First-principles data

Q: What does DFT-PBE give for HfGe2NbO8 (C222) (-1.2% uniaxial deformation along [010])?
A: The calculated bandgap is 0.00 eV.

Task: estimate the GFN1-xTB (tight binding) result for Cu7Zn (P2/m).
Answer: average volume per atom 14.6 A^3/atom

Task: estimate the PBE+D3(BJ) result for ordered AlSe0.5S0.5 (P-6m2).
Answer: min. optical phonon freq. at Γ (imag. as negative) 25.90 cm^-1

Q: What does DFT-PBE give for ScIn2AlO6 (R3)?
A: The calculated bandgap is 2.79 eV.